r2SCAN+rVV10 run on RbSnCl3 (R3c) finished: calculated density = 3.25 g/cm^3, ΔE vs. competing phases = 24 meV/atom, energy of cohesion = 3.31 eV per atom
r²SCAN run on CaThCu2Si2 (P-3m1, #164) finished: calculated density = 6.31 g/cm^3, ΔE vs. competing phases = -26 meV/atom, energy of cohesion = 4.79 eV per atom, D(EF) = 0.23 per eV per atom